[GGA-PBEsol] hexagonal yttrium disilicide, neutral vacancy on the Y sublattice (V_Y), 24-atom supercell, Y-rich conditions: formation enthalpy = 3.5 eV
[PBE+D3(BJ)] Pt3 S1 Se7 Ti1 in Pm, neutral Ti on the Se site (Ti_Se) (site 7 of 7), 24-atom supercell, referenced to the pure elements: formation enthalpy = 0.9 eV
[GGA-PBEsol] TiSiC2 in P63mc, neutral C vacancy (next to 3 Si and 1 Ti), 32-atom cell, from the pure elements: formation enthalpy = 1.9 eV
[GGA-PBE] In4Sb3As in P-43m, neutral Sb vacancy, 32-atom cell, from the pure elements: formation enthalpy = 2.3 eV
[PET-OMat-S (machine-learned potential)] Cu2InAlO4 in Pnnm, neutral In-on-Al antisite, 32-atom cell, from the pure elements: formation enthalpy = 3.8 eV
[GGA-PBE] ordered Zr0.6Ti0.4N in R-3m, neutral vacancy on the N sublattice (V_N) (site 1 of 3), 40-atom supercell, referenced to the pure elements: formation enthalpy = 2.7 eV
[WC] Al4P2AsSb in R3m, neutral P-on-Al antisite (next to 1 As and 3 Sb), 32-atom cell, from the pure elements (remark: doubtful: it includes the strain energy of another functional's geometry): formation enthalpy = 1.5 eV
[GGA-PBEsol] Hf3ZrN4 in P4/mmm, neutral N vacancy (next to 2 Hf and 4 Zr), 32-atom cell, from the pure elements: formation enthalpy = 3.3 eV
[GGA-PBE] Al1 Ga1 In1 Sb3 in P3m1, neutral vacancy on the Sb sublattice (V_Sb) (next to 3 Al and 1 Ga), 24-atom supercell, referenced to the pure elements: formation enthalpy = 3.1 eV
[GGA-PBEsol] ordered Sn0.25Si0.75O2 in C2, neutral vacancy on the O sublattice (V_O) (site 2 of 4), 24-atom supercell, referenced to the pure elements (remark: doubtful): formation enthalpy = 5.1 eV
[SevenNet-l3i5 (machine-learned potential)] In1 N7 Sc6 in C2/m, neutral vacancy on the N sublattice (V_N) (site 2 of 4), 28-atom supercell, referenced to the pure elements: formation enthalpy = 2.3 eV
[revTPSS] orthorhombic ruthenium diboride, neutral H interstitial (H_i), 24-atom supercell, B-rich conditions (remark: doubtful: it includes the strain energy of another functional's geometry): formation enthalpy = 1.6 eV
[r2SCAN+D3(BJ)-ATM] Ge1 N8 Si3 Sn2 in Pm, neutral vacancy on the N sublattice (V_N) (site 3 of 8), 28-atom supercell, referenced to the pure elements: formation enthalpy = 3.9 eV
[RPBE] N3 Nb1 Ta1 Ti1 in P3, neutral vacancy on the Ta sublattice (V_Ta), 36-atom supercell, referenced to the pure elements (remark: doubtful: it includes the strain energy of another functional's geometry): formation enthalpy = 4.9 eV
[MACE-MPA-0 (machine-learned potential)] Ge1 In2 O7 Si1 in Cm, neutral interstitial In (In_i), 33-atom supercell, referenced to the pure elements: formation enthalpy = 2.6 eV
[RPBE] Ge1 N4 Si2 in Cc, neutral vacancy on the N sublattice (V_N) (site 3 of 4), 28-atom supercell, referenced to the pure elements (remark: doubtful: it includes the strain energy of another functional's geometry): formation enthalpy = 4.6 eV
[MACE-MPA-0 (machine-learned potential)] ordered InP0.2As0.8 in Cm, neutral vacancy on the In sublattice (V_In) (site 2 of 5), 30-atom supercell, referenced to the pure elements: formation enthalpy = 2.4 eV
[GGA-PBEsol] chalcopyrite-type zinc germanium phosphide, neutral vacancy on the Zn sublattice (V_Zn), 32-atom supercell, referenced to the pure elements: formation enthalpy = 2.9 eV
[r²SCAN] ordered In0.25Ga0.75Sb in P-43m, neutral Sb on the Ga site (Sb_Ga), 32-atom supercell, referenced to the pure elements: formation enthalpy = 1.9 eV
[PBE+D3(BJ)] Cs2AgInBr6 (cesium silver indium bromide) in I4/mmm, neutral H interstitial (H_i), 30-atom supercell, referenced to the pure elements (remark: doubtful: it includes the strain energy of another functional's geometry): formation enthalpy = 0.8 eV
[RPBE] Ge5Si3 in P3m1, neutral Ge-on-Si antisite (site 2 of 3), 32-atom cell, Ge-rich (remark: doubtful: it includes the strain energy of another functional's geometry): formation enthalpy = 0.2 eV
[LAK] Nb1 O6 Sr2 Ti1 in P4/mmm, neutral vacancy on the O sublattice (V_O) (next to 2 Nb), 30-atom supercell, referenced to the pure elements (remark: doubtful: it includes the strain energy of another functional's geometry): formation enthalpy = 6.2 eV
[PBE+D3(BJ)] Se4 Ta1 V1 in P-6m2, neutral vacancy on the vanadium sublattice (v_V), 24-atom supercell, referenced to the pure elements: formation enthalpy = 3.9 eV
[PET-MAD-S 1.6 (machine-learned potential)] Se1 Sn1 Te1 Zn1 in R3m, neutral Te on the Sn site (Te_Sn), 28-atom supercell, referenced to the pure elements (remark: doubtful: it includes the strain energy of another functional's geometry): formation enthalpy = 1.3 eV
[GGA-PBE] MgCu4Sn in F-43m, neutral Mg vacancy, 24-atom cell, from the pure elements (remark: doubtful: it includes the strain energy of another functional's geometry): formation enthalpy = 1.4 eV
[r²SCAN] wurtzite aluminum arsenide in P6_3mc, neutral vacancy on the As sublattice (V_As), 36-atom supercell, Al-rich conditions (remark: doubtful: it includes the strain energy of another functional's geometry): formation enthalpy = 3.3 eV
[GGA-PBEsol] C3 Hf2 N1 Ti2 in R-3m, neutral interstitial C (C_i), 32-atom supercell, referenced to the pure elements: formation enthalpy = 3.6 eV
[DFT-LDA] Mg1 Mn1 O6 Ti2 in R3, neutral vacancy on the Mg sublattice (V_Mg), 40-atom supercell, referenced to the pure elements (remark: doubtful: it includes the strain energy of another functional's geometry): formation enthalpy = 4.7 eV
[MACE-MPA-0 (machine-learned potential)] ordered Ga0.2Al0.8As in Imm2, neutral As on the Al site (As_Al) (site 2 of 2), 30-atom supercell, referenced to the pure elements: formation enthalpy = 1.8 eV
[GGA-PBE] ordered Mg0.5Cd0.5F2 in P4/mmm, neutral Mg on the Cd site (Mg_Cd), 24-atom supercell, referenced to the pure elements: formation enthalpy = -3.5 eV
[r2SCAN+rVV10] K1 O3 Pd2 in R-3m, neutral vacancy on the O sublattice (V_O), 24-atom supercell, referenced to the pure elements (remark: doubtful: it includes the strain energy of another functional's geometry): formation enthalpy = 2.5 eV
[SevenNet-l3i5 (machine-learned potential)] Al1 As3 Ga1 In1 in P3m1, neutral As on the In site (As_In), 24-atom supercell, referenced to the pure elements: formation enthalpy = 0.9 eV